Simulation summary

Crystal	Symmetry	System	Method	Remark	Result
splitting of COOH* into co-products CO* and OH* on the (110) face of molybdenum	-	-	rev-vdW-DF2	this method missed its lab check	intrinsic activation energy of the surface step, from the adsorbed reactant 0.37 eV
reaction H3PO4 + In(OH)2(NH2)(H2O) → NH3 + P(O)(OH)2(OIn(OH)2(H2O)) in water	-	undissociated molecules at 1 mol/L in pure water, no explicit solvent	ωB97M-V/SMD//B3LYP-D4	checked against only a few measurements	reaction free energy at 25 °C -9.5 kJ/mol; Eel(products) − Eel(reactants) -28.3 kJ/mol
Si(100)-(2×1) with two H per dimer, one on each dimer atom	-	reaction Si-H* + HfI4 → Si-I* + HfHI3, 1.18 nm² cell, gas at 10 Pa	transition-state theory on rev-vdW-DF2//r²SCAN+rVV10	this method missed its lab check on sticking probabilities	Arrhenius activation energy for reaction from the adsorbed state (250 °C) 0.95 eV; log10 of the rate constant from the adsorbed state in s⁻¹ at 250 °C 2.9; log10 of the reverse rate constant in s⁻¹ at 250 °C 8.5; log10 of the fraction of impinging molecules that react at 250 °C -11.1
La2Zn17	R-3m, no. 166	r2SCAN structure	r²SCAN+SOC + Boltzmann transport with a constant relaxation time	the same calculation in r2SCAN missed its lab check on Hall coefficients for a constant mean free path	low-field ordinary Hall constant at 295 K for a field applied along the a direction (positive if hole-like) 1.01 ×10⁻¹⁰ m³/C; initial slope dρ_H/dB of the ordinary Hall resistivity at 295 K for B ∥ c (negative if electron-like) 4.74 ×10⁻¹⁰ m³/C; direction-averaged initial slope dρ_H/dB of the ordinary Hall resistivity at 295 K (negative if electron-like) 2.25 ×10⁻¹⁰ m³/C
H/GaN(0001)	-	reaction GaH(g) + H* → GaH2* (insertion in a surface bond) at a surface Ga atom, H on three top atoms in four, 1.05 nm² cell	rev-vdW-DF2//r²SCAN+rVV10	not checked against measurements	activation energy with respect to the adsorbed reactant 1.70 eV; transition-state energy relative to the separated reactants -0.70 eV; reverse barrier height Eb,rev 1.40 eV
reaction Ti(N(CH3)2)CpN* + H* → TiCpN* + HN(CH3)2* on N/Ti-terminated TiN(100)	-	-	harmonic transition-state theory on optB88-vdW//rev-vdW-DF2	the same calculation in rev-vdW-DF2 missed its lab check on barriers; the saddle is only one stage's, and another may be higher; a lower minimum than the products' lies just after the saddle; DFT didn't follow the whole path	300 °C reverse rate constant per site at unit coverages, log10(k/s⁻¹) 8.1
Si–Ge bond cleavage in SiH(GeH3)2-GeH3 (a cluster model of SiGe) by F⁻ in aqueous solution	-	3 further explicit waters, etchant at 1 mol/L, associative path	ωB97M-V/C-PCM//B3LYP-D4	this method missed its lab check	relative Gibbs energy of the pre-reactive complex (25 °C, separated reactants as zero) 47.1 kJ/mol; Gibbs free energy of the first transition state (Si-F bond formation) relative to the separated reactants at 25 °C 60.3 kJ/mol; free-energy difference at 25 °C (first intermediate, an adduct, minus separated reactants) 42.9 kJ/mol; Gibbs free energy of the second intermediate (bond cleaved, new group on the central atom) relative to the separated reactants at 25 °C 73.3 kJ/mol; ΔG‡ of TS3 for Si–O formation with H transfer at 25 °C, measured from the separated reactants 84.4 kJ/mol; Gibbs energy ΔG of the post-reactive complex relative to the reactants at infinite separation (25 °C) -10.7 kJ/mol
β-Ga2O3	C2/m	Li on Ga's site next to N on O's site, in its lowest form at each charge	HSE06	the supercell may bias an open shell's anisotropy; not checked against measurements	linear strain dependence of the formation energy under in-plane biaxial tension on (001), defect charge +2, Fermi level pinned at the valence band edge -145 meV/%; strain sensitivity of the charged-state formation energy at the VBM, q = +2, uniaxial tensile stress along [100], signed per unit tensile strain -63 meV/%
2H-aluminum nitride	-	Al_i, charge 0, spin 1/2, about Cs symmetry, nucleus: Al with 4 N at 1.87 to 1.91 Å, 2.83 Å from the atom with the most spin	PBEsol on HSE06 geometries	the isotropic part lacks core polarization	²⁷Al isotropic hyperfine coupling constant 23.0 MHz; ²⁷Al anisotropic hyperfine constant b (A∥ = a + 2b) 1.05 MHz
a free-standing (101) film of 4 cation layers cut from anatase (I41/amd) TiO2	-	2×1 cell, with 2 × (O replaced by 2 F) on each face per 39 Å² cell	r²SCAN+rVV10	not checked against measurements	longitudinal surface stress along the 7.55 Å edge of the surface cell (negative if compressive) 0.69 N/m; in-plane surface stress normal to the 7.55 Å lattice vector (positive = tensile) 1.02 N/m; absolute in-plane shear surface stress parallel to the 7.55 Å cell edge 0.00 N/m
t-ZrO2 (101) slab in vacuum (P42/nmc, 2 cation layers)	-	indexed on a 3.6 × 3.6 × 5.2 Å cell, bare	HSE06 on r²SCAN+rVV10 geometries	not checked against measurements; the k-mesh can miss a band edge	ionization energy averaged over both surfaces 7.83 eV; depth of the conduction band minimum below the vacuum level, averaged over both faces 2.37 eV; calculated band gap (counting any surface states) 5.46 eV
Mo(NH)(OH)* + H* → Mo(NH)* + H2O* on the Mo/N-terminated β-Mo2N(001) surface	-	-	RPBE//rev-vdW-DF2	this method puts whole depositions too far uphill; the program warned about an electronic state	reaction energy E_rxn, non-interacting separate adsorbates 1.87 eV
aqueous cleavage of the B-N bond of B(OH)2-NHB(NH2)2 (a cluster model of boron nitride) by HF2⁻	-	3 further explicit waters, etchant at 1 mol/L, associative path	ωB97M-V/SMD//B3LYP-D4	this method missed its lab check	gas-phase ΔEel part of the activation Gibbs energy at 25 °C 16.3 kJ/mol; continuum solvation contribution to ΔG‡ at 25 °C -32.8 kJ/mol; zero-point energy contribution to the Gibbs free energy of activation at 25 °C 19.2 kJ/mol; thermal enthalpy contribution to ΔG‡ at 25 °C -2.5 kJ/mol; −TΔ‡S (25 °C) 58.3 kJ/mol
gas-phase reaction Ir(thd)(CO)2 + H2 → IrH(CO)2 + Hthd	-	thd: 2,2,6,6-tetramethyl-3,5-heptanedionato	transition-state theory on ωB97M-V//PBE0-D3(BJ)	not checked against measurements; the saddle lies below the separated products; oxidative addition wasn't searched	log10(k′/s⁻¹), with k′ the pseudo-first-order rate constant at 100 Pa co-reactant and 200 °C -9.9; log10(k′/s⁻¹), with k′ the pseudo-first-order rate constant at 100 Pa co-reactant and 300 °C -7.4; log10(k′/s⁻¹), with k′ the pseudo-first-order rate constant at 100 Pa co-reactant and 400 °C -5.6
strontium-doped Hf0.5Zr0.5O2 in the polar Pca2_1 phase, Sr on 6.25% of cation sites with compensating V_O on 3.12% of O sites	-	stress-free, one quasi-random Hf15Zr15Sr2O62 cell, lowest unconstrained path found for polarization reversal in 32 formula units	LDA	not checked against measurements	ferroelectric switching energy barrier 23.1 meV per formula unit
clean (111) surface of rhodium	-	C atom (in C2H5Zn; bonded to 2 H, C and Zn) of the adsorbed product of the step ZnEt2 → ZnEt* + Et*, coverage 1.01 per nm²	r²SCAN ΔSCF on r²SCAN+rVV10 geometries	not checked against measurements; the product may have lower forms	core-level C 1s binding-energy shift (relative to C bonded to 2 H, C and Zn in gaseous ZnEt2, after adding the adsorbate-free surface's work function) -1.42 eV; initial-state part of the C 1s shift (relative to C bonded to 2 H, C and Zn in gaseous ZnEt2, after adding the adsorbate-free surface's work function) 0.85 eV; final-state (screening) part of the C 1s shift (relative to C bonded to 2 H, C and Zn in gaseous ZnEt2, after adding the adsorbate-free surface's work function) -2.27 eV